Calculated properties

LAK with a full core hole on r2SCAN geometries predicts that an O atom (neighbours Ga at 1.88 Å (which has 4 O), Ga at 2.02 Å (5 O), In at 2.17 Å (6 O)) in amorphous phase of In-Ga-Zn-O with 1:3:2 cation stoichiometry (non-defective cell, melt-quench realization 3, spectrum broadened by 1 eV, photon energies calibrated using the experimental ZnO peak) (remark: not checked against measurements; a learned potential made the glass) has an O K-edge absorption cross section at the 1st of 2 peaks of 1.21 Mb and an O K-edge XAS intensity at the top of peak 2 of 2 (as a cross section) of 0.76 Mb.
HSE06 ΔSCF on r2SCAN geometries predicts that interstitial C in monoclinic HfO2 (space group P21/c) (charge +2, atom: O with 1 C at 1.32 Å and 3 Hf at 2.25 to 2.49 Å, 1.3 Å from the defect) (remark: such values missed their lab check) has an O 1s binding energy shift with respect to the corresponding site in the pristine bulk of 3.69 eV and an O 1s BE shift referenced to the mean over O sites in the pristine host of 3.43 eV.